First-principles data

Crystal  Symmetry  System  Functional  Remark  Result
w-aluminium nitride  -  V<sub>N</sub>–B<sub>Al</sub> pair, charge +1, Cs symmetry, atom: the defect's B, with 3 N as neighbours  r2SCAN  -  on-site IFC along the stiffest principal axis (rest of the lattice fixed) 26.4 eV/Å²; on-site force constant along the intermediate principal axis (all other atoms fixed) 26.2 eV/Å²; on-site IFC (softest axis, other atoms fixed) 16.2 eV/Å²
amorphous In<sub>2</sub>O<sub>3</sub> (a-In<sub>2</sub>O<sub>3</sub>)  -  In atom (bonded to 5 O; 3.52 Å from the defect) at an O vacancy holding one H (charge +1; as H on metal; the missing O was bonded to 4 In; nearest metals In at 2.3 Å, In at 2.4 Å, In at 2.5 Å, In at 2.6 Å and In at 3.5 Å)  HSE06 on r2SCAN geometries  such values missed their lab check, which had only other elements; a learned potential made the glass  ¹¹⁵In NMR quadrupolar coupling parameter C_Q 259 MHz
fluorinated β-phase Ga<sub>2</sub>O<sub>3</sub>(010) with terminal and bridging F densities of 2.9 and 8.7 per nm²  -  surface F atom (bonded to Ga, and to Hf of the adsorbate; 0.3 Å below the adsorbate-free surface's top heavy atom; one of 3 alike) beside reacted HfCl4 (split into Cl3Hf (on F and Ga) and Cl (on Ga)), surface coverage 0.73 nm⁻²  r2SCAN+rVV10  the surface is metastable, as it has a lower form; other products may be lower  length of the F–Ga bond 1.86 Å; fluorine–hafnium bond distance to the adsorbate 2.15 Å
4H-carborundum  -  Si<sub>C</sub>–Ge<sub>Si</sub> pair, at the h site of Si and the k site of C, spin moment 1 μB in charge state +1 and 0 μB in charge state 0  HSE06  the same atoms are lower as another defect; such values missed their lab check  lattice relaxation energy in charge state +1, starting from the relaxed structure of charge state 0 0.30 eV; S (q = +1, from the q = 0 geometry) 4.5; ħω_eff, charge state q = +1, along the +1/0 configuration coordinate 56 meV; lattice relaxation energy in charge state 0, starting from the relaxed structure of charge state +1 0.36 eV; S (q = 0, from the q = +1 geometry) 5.0; ħω_eff, charge state q = 0, along the +1/0 configuration coordinate 64 meV
OH-terminated α-Al<sub>2</sub>O<sub>3</sub>(0001) with 15.3 bridging OH nm⁻²  -  band of the O-H stretch of OH bonded to two Al (mixed with the O-H stretch of weakly hydrogen-bonded OH bonded to two Al; one mode per cell) at the reacting site before the step O-H* + (O)2MoF4* → (O)3MoF3* + HF (earlier: MoF6 binds at O-H and loses F as HF, then the grafted group loses F as HF to another O-H), slab model with a cell area of 1.4 nm²  rev-vdW-DF2  not checked against measurements  absolute IR intensity A per cell (E-field perpendicular to the surface) 3.9 km/mol
a shorted capacitor of polar (Pca21) HfO2 (001) between W(110) electrodes  -  8 cation planes thick, bcc W strained to fit the film, abrupt single-domain model, polarization counted from cubic fluorite, with 1/2 N added for each outermost cation at its top interface, polarized toward the top interface  PBEsol with a finer k-mesh on r2SCAN+rVV10 geometries  not checked against measurements; includes any change in the interface's reconstruction  nitrogen addition energy measured from the stoichiometric interface, with an uncorrected N<sub>2</sub> reference at 0 K -2.05 eV per N added
homogeneous gas-phase protolytic reaction between Ta(CH<sub>3</sub>O)<sub>4</sub>(NH<sub>2</sub>) and NH<sub>3</sub> producing Ta(CH<sub>3</sub>O)<sub>3</sub>(NH<sub>2</sub>)<sub>2</sub> and CH<sub>3</sub>OH  -  -  transition-state theory with Eckart tunneling on ωB97M-V//ωB97X-D3(BJ)  this method missed its lab check on rates  log10(k<sub>∞</sub>/cm³ molecule⁻¹ s⁻¹) at 100 °C -17.4; log10(k<sub>∞</sub>/cm³ molecule⁻¹ s⁻¹) at 200 °C -16.7; log10(k<sub>∞</sub>/cm³ molecule⁻¹ s⁻¹) at 300 °C -16.3; log10(k<sub>∞</sub>/cm³ molecule⁻¹ s⁻¹) at 400 °C -15.9
oxidation in water of the germanium–hydrogen bond of GeH(GeH<sub>3</sub>)(OH)-H, a cluster representing germanium, by H<sub>2</sub>O<sub>2</sub>  -  stepwise oxidation mechanism, 3 additional explicit waters, etchant concentration 1 mol/L  PBE0-D3(BJ)/SMD//B3LYP-D4  this method missed its lab check  free energy of the pre-reaction complex with respect to the isolated reactants at 25 °C 18.4 kJ mol⁻¹; ΔG‡(TS1) relative to separated reactants (Ge–O formation + 2 H transfers, 25 °C) 88.0 kJ mol⁻¹; Gibbs free energy change for forming the intermediate adduct from the separated reactants at 25 °C 87.3 kJ mol⁻¹; Gibbs free energy change from the free reactants to the second transition state (H–O bond forms as the Ge–H and O–O bonds break) at 25 °C 143.4 kJ mol⁻¹; free energy of the product complex with respect to the isolated reactants at 25 °C -363.7 kJ mol⁻¹
a-SiO<sub>2</sub> with 4.1 F/nm²  -  etch step (*O)2SiF2 + Cl2(g) → (*O)SiClF2 + *OCl (Cl2 breaking the Si-O back bond), four-coordinate silicon site, initial bond distances 1.56 and 1.58 Å to fluorine, 1.60 and 1.61 Å to oxygen, 1.45 nm² cell  r2SCAN+rVV10  one patch of a glass that a learned potential made; one site of one small amorphous model; the surface is metastable, as it has a lower form  r(Si-Cl) at the TS, bond formed 3.22 Å; r(O-Cl) at the TS, bond formed 1.99 Å; Cl–Cl distance at the saddle point, bond broken by the reaction 2.20 Å; silicon-oxygen distance in the transition-state geometry, for the bond that breaks 2.65 Å; lower bound on the imaginary frequency of the transition state 77 cm⁻¹
Zr substituting for Cu at the (112)[1-10] symmetric tilt grain boundary in θ-CuAl2  -  one solute atom per 0.83 nm²  RPBE  not checked against measurements  segregation energy at the most stable site, relative to a substitutional site in bulk CuAl<sub>2</sub> (negative = favorable segregation) -1.68 eV
wurtzite gallium mononitride  P6<sub>3</sub>mc  F<sub>i</sub>–Sc<sub>Ga</sub> pair, charge 0, spin 1/2, about Cs symmetry, nucleus: Ga with 4 N at 1.89 to 1.96 Å, 1.89 Å from the atom with the most spin  HSE06  this charge is never the stable one; the isotropic part lacks core polarization  principal value of A(⁶⁹Ga) closest to zero -97.5 MHz; intermediate-magnitude principal value of the ⁶⁹Ga hyperfine tensor -105 MHz; ⁶⁹Ga principal hyperfine coupling constant (largest in magnitude) -107 MHz
migration of the O atom deeper into RuAl at its Al-terminated (100) surface  -  most weakly bound O adatom at a coverage of 5.6 atoms/nm² (4 per cell), the rest remaining adsorbed, from its most stable surface site to its most stable subsurface site within 2.15 Å of the surface  RPBE on rescaled rev-vdW-DF2 geometries  not checked against measurements; the saddle leads to a state with another adatom moved  effective barrier for the overall process, ZPE not included 3.19 eV
diamond (carbon)  -  Se<sub>C</sub> defect, net magnetization 1 μB (q = -1), 0 μB (q = -2), metastable geometry for q = -1  r2SCAN + one-dimensional multiphonon theory with HSE06 coupling  such values missed their lab check badly, and real capture can be far faster  σ<sub>n</sub> (direct multiphonon, 300 K, q = -1) 1.2e-20 cm²
amorphous Al<sub>2</sub>O<sub>3</sub> on the (-201) surface of β-Ga<sub>2</sub>O<sub>3</sub>  -  O vacancy with added 2 H (charge +4; 2.5 Å into the β-Ga2O3 from the interface; nearest its centre are O at 1.6 Å, Ga at 1.8 Å and O at 1.9 Å) in a stack  PBEsol on HSE06 geometries  atoms' shifts narrowly missed their lab check; one small model of the interface; the glass has partly ordered; includes a wider rearrangement of the stack; atoms move off their sites; the passivant doesn't stay bonded at the defect  defect-induced initial-state ΔE<sub>B</sub>(Ga 2p) for one atom at a distance of 3.4 Å from the defect center 0.82 eV; defect-induced O 1s XPS binding energy shift in the initial-state approximation for the one atom of the lower-valued of 2 types located 3.9 Å from the center of the defect 0.78 eV; initial-state ΔBE(O 1s) due to the defect (single atom, higher ΔBE of 2 site types 3.9 Å from defect center) 2.23 eV; defect-induced initial-state ΔE<sub>B</sub>(Ga 2p) for one atom at a distance of 4.2 Å from the defect center 0.91 eV; defect-induced initial-state ΔE<sub>B</sub>(Ga 2p) for one atom at a distance of 4.3 Å from the defect center 1.08 eV; defect-induced initial-state ΔE<sub>B</sub>(O 1s) for one atom at a distance of 4.4 Å from the defect center 0.95 eV
Sn on the W site at the (114)[1-10] symmetric tilt grain boundary in C11b WSi<sub>2</sub>  -  solute coverage of one atom per 0.82 nm²  PBEsol  not checked against measurements  segregation energy at the most stable site, relative to a substitutional site in bulk WSi<sub>2</sub> (negative = favorable segregation) -2.43 eV
SiH<sub>2</sub>Cl<sub>2</sub>* → SiHCl<sub>2</sub>* + H* on Si-terminated NbSi<sub>2</sub>(10-12) with 13.7 Si/nm² preadsorbed  -  periodic surface cell of 1.53 square nanometres  r2SCAN+rVV10//rev-vdW-DF2  the same calculation in rev-vdW-DF2 missed its lab check on clean surfaces' barriers; the layer has a lower arrangement that the search missed; the surface itself rearranges  transition-state energy relative to the adsorbed reactant 0.62 eV; transition-state energy referenced to the vapour-phase reactant 0.19 eV
orthorhombic molybdenum mononitride  Pnma  Rh<sub>N</sub> defect  PBEsol on r2SCAN geometries  not checked against measurements; the perfect host can distort, which makes this less sure  solution energy of Rh relative to bulk Rh and N<sub>2</sub> 5.98 eV
SiO2 on Si0.5Ge0.5(001) strained to Si  -  O vacancy (charge 0; 5.6 Å into the amorphous SiO2 from the interface; nearest its centre are Si at 1.3 Å, Si at 1.4 Å and O at 2.3 Å) in a stack  PBEsol on HSE06 geometries  atoms' shifts narrowly missed their lab check; one small model of the interface; the alloy is an ordered stand-in  defect-induced initial-state ΔE<sub>B</sub>(Si 2p) for one atom at a distance of 1.3 Å from the defect center -0.04 eV; defect-induced initial-state ΔE<sub>B</sub>(Si 2p) for one atom at a distance of 1.4 Å from the defect center -0.04 eV; defect-induced initial-state ΔE<sub>B</sub>(O 1s) for one atom at a distance of 2.3 Å from the defect center 0.09 eV; defect-induced O 1s XPS binding energy shift in the initial-state approximation for the one atom of the lower-valued of 2 types located 2.4 Å from the center of the defect 0.03 eV; initial-state ΔBE(O 1s) due to the defect (single atom, higher ΔBE of 2 site types 2.4 Å from defect center) 0.09 eV; defect-induced ΔE<sub>B</sub>(O 1s) (initial state, averaged over 2 atoms 2.5 Å from the defect center) 0.03 eV
a-GaZnO (Ga:Zn = 5:1)  -  11 O atoms (those within 4 Å of the defect) at an O vacancy (charge +2; the missing O was bonded to 2 Ga and 1 Zn; nearest metals Ga at 1.6 Å, Ga at 2.4 Å, Zn at 2.8 Å, Ga at 3.4 Å and Ga at 3.6 Å)  r2SCAN  not checked against measurements; a learned potential made the glass; without the cell's charged background, about 0.2 eV higher per unit of positive charge  site-averaged initial-state O 1s CLBE shift relative to the same sites without the defect 0.17 eV
Ti5Si3  P63/mcm  dissolved Nb, rich limits set by the pure elements or spontaneous vacancies, ignoring other compounds  optB86b-vdW on r2SCAN geometries  the same calculation in r2SCAN missed its lab check  equilibrium activation energy for diffusion by the Ti vacancy mechanism, relative to its most stable site (Ti-rich limit) 5.81 eV; equilibrium activation energy Q for diffusion via Ti vacancies in the Si-rich limit, measured from its lowest-energy site 4.57 eV
intact Si–O bond near the interface between Al<sub>2</sub>O<sub>3</sub> and Si(001)  -  0.0 Å into the Si from interface 1, the upper (001) face of Si against Al2O3, total charge 0, reaction: Si-O + HF → Si-F + H-O  r2SCAN  one path at one site in one model; not checked against measurements  E<sub>a</sub> (forward) 2.32 eV; back-reaction barrier, E<sub>b</sub>,rev 0.97 eV; reaction energy ΔE<sub>r</sub> (E<sub>FS</sub> − E<sub>IS</sub>) 1.35 eV
bare Co(0001) surface  -  ordered monolayer of the carboxylic acid C12H24O3 (R-COOH → RCOO* + ½ H2, R = 11-hydroxyundecyl), 2-molecule cell, 5.44 molecules/nm²  optB88-vdW on rev-vdW-DF2 geometries  this kind of calculation missed its lab check; such changes were mostly too negative; noisy by about 0.05 eV  overlayer-induced change in work function ΔW -1.07 eV
hafnium zirconate  Pc  N<sub>O</sub> defect, O site, CN = 2 Hf + 1 Zr, ⟨d⟩ = 2.11 Å, M = 1 μB (q = 0) and 0 μB (q = -1), metastable geometry for q = -1  DD-r2SCAN  one charge is never the lowest (negative U); the host also self-traps holes; from an extrapolated curve; such barriers missed their lab check, and real ones can be far lower  classical hole-capture energy barrier from the crossing of the configuration-coordinate curves, initial charge -1 0.47 eV
cubic yttrium sesquioxide  -  Zn<sub>Y</sub> defect, charge 0, spin 1/2, on the Y site with 6 O at a mean 2.28 Å, about C1 symmetry, nucleus: Y with 6 O at 2.23 to 2.37 Å, 2.37 Å from the atom with the most spin  r2SCAN on HSE06 geometries  a lower, rearranged state exists  spin density integrated over the atom's Voronoi cell -0.007 electrons
third intermediate in the aqueous cleavage of the Si-O bond of SiF3-OGa(OH)2(H2O) (a cluster model of a silicate of Ga) by HF with H3O⁺  -  3 further explicit waters, etchant at 1 mol/L, its parts already together, associative path; at this point: adduct  ωB97M-V/SMD//B3LYP-D4  -  Wiberg bond index (WBI) for the Si-O bond to the departing group 0.44; intrinsic atomic orbital partial charge on the central silicon atom 1.97 e; IAO charge on the leaving O -0.81 e
monolayer of MoS2, then modified (S replaced by Cl: 2.9 per nm²)  -  recoil ejection of MoCl2 from the surface, kick along the outward normal to the group MoCl2 as a whole with ligands that it shared with its neighbours, which has 4 Mo-S and 4 Cl-Mo bonds to the surface and whose Mo lies 1.90 Å below the highest atom, 1.40 nm² cell at 0 K  r2SCAN molecular dynamics  not checked against measurements; it probably has to squeeze past another atom; the threshold for a recoil of one of its atoms alone could be quite different  energy threshold for recoil-induced ejection (E<sub>thr</sub>) 12.8 eV; E<sub>th</sub>(recoil)/E<sub>removal</sub>(frozen atoms) 1.30
dissociation of adsorbed Al(CH<sub>3</sub>)<sub>3</sub> into adsorbed Al(CH<sub>3</sub>)<sub>2</sub> and adsorbed CH<sub>3</sub> on Rh(111) bearing 1.3 acetylacetonate ligands per nm²  -  1.57 nm² cell, acac: acetylacetonate  rev-vdW-DF2  this method missed its lab check on clean surfaces' barriers; the top lies below the separated reactants or products  transition-state energy relative to the adsorbed reactant -0.02 eV; transition-state energy referenced to the vapour-phase reactant -2.18 eV
fluorinated (110)-oriented rutile SnO<sub>2</sub> with a surface fluorine concentration of 9.3 atoms nm⁻²  -  reaction Sn(OiPr)3* + F* → Sn vacancy + SnF(OiPr)3(g) at a top Sn atom (originally bonded to 5 O and 1 F), in-plane supercell area: 1.29 nm2  RPBE//r2SCAN+rVV10  not checked against measurements; a state may be metastable; sensitive to the slab's thickness  desorption energy of the volatile etch product 0.06 eV
rutile-TiO<sub>2</sub>(110), adsorbate-free  -  reaction H2O → OH* + H* (dissociative adsorption), 1.15 nm² simulation cell  transition-state theory on rev-vdW-DF2//r2SCAN+rVV10  r2SCAN+rVV10 missed its lab check on barriers; sensitive to the slab's thickness  lg(k/s⁻¹), adsorbed state → TS, at 100 °C 11.3; lg(k/s⁻¹), adsorbed state → TS, at 200 °C 11.6; lg(k/s⁻¹), adsorbed state → TS, at 300 °C 11.7; lg(k/s⁻¹), adsorbed state → TS, at 400 °C 11.8
baddeleyite (zirconium(IV) oxide)  -  Ti<sub>Zr</sub>–Ca<sub>Zr</sub> pair, charge -1, spin 1/2, about C1 symmetry, nucleus: Ti with 6 O at 1.84 to 2.15 Å, part of the defect, 2.83 Å from the atom with the most spin  DD-PBE0 on HSE06 geometries  not checked against measurements; this charge is never the stable one  nuclear quadrupole coupling constant C<sub>Q</sub> of ⁴⁷Ti -18.2 MHz
formation of ReCl<sub>4</sub> and CH<sub>3</sub>Cl from ReCl<sub>5</sub> and CH<sub>3</sub> via gas-phase abstraction  -  -  transition-state theory with Eckart tunneling on r2SCAN-D4//ωB97X-D3(BJ)  not checked against measurements; strong spin-orbit coupling is left out  log10(k<sub>∞</sub>/cm³ molecule⁻¹ s⁻¹) at 100 °C -11.1; log10(k<sub>∞</sub>/cm³ molecule⁻¹ s⁻¹) at 200 °C -11.3; log10(k<sub>∞</sub>/cm³ molecule⁻¹ s⁻¹) at 300 °C -11.4; log10(k<sub>∞</sub>/cm³ molecule⁻¹ s⁻¹) at 400 °C -11.4
bare (0001)-oriented slab of hexagonal La<sub>2</sub>O<sub>3</sub>  -  surface O atom (bonded to 4 La; 0.8 Å below the adsorbate-free surface's top heavy atom; one of 2 alike) beside reacted NF3 (split into NO (with O from the slab, on La and O) and 3 × F (on La)), surface coverage 0.83 nm⁻²  r2SCAN ΔSCF on r2SCAN+rVV10 geometries  its lab check passed, but had no case like this; the substrate's O line converged slowly; other products may be lower; a little less sure, as it converged slowly  XPS chemical shift of O 1s from the substrate component -0.01 eV; final-state component of the O 1s CLS (referenced to the substrate line) 0.18 eV